a complex of one oxygen vacancy and 2 additional hydrogen atoms near the boundary between an amorphous Al2O3 film and bixbyite-phase In2O3(001) (depth in a-Al2O3 = 0.1 Å, relative to interface 1) was studied in HISS (remark: one site in one model; a metastable level in HSE06; the same calculation in HSE06 missed its lab check), where its E_V-referenced ε(+1/0) of bixbyite In2O3 equals 1.60 eV.